Computed values

low-density amorphous structure of InGaZnO4 at 4.75 grams per cubic centimetre, Ga atom (bonded to 4 O; 3.39 Å from the defect) at interstitial H (charge -1; as a hydroxyl; nearest metals Ga at 2.4 Å, Zn at 2.6 Å, In at 2.8 Å, Zn at 3.3 Å and Zn at 3.4 Å)
functional: LAK on r²SCAN geometries
remark: such values missed their lab check; a learned potential made the glass; metals trap two of the electrons, and in HSE06 such forms are almost never as stable as charge +1; includes a lasting rearrangement of the glass
quadrupole interaction constant C_Q of the ⁷¹Ga nucleus: 17.1 MHz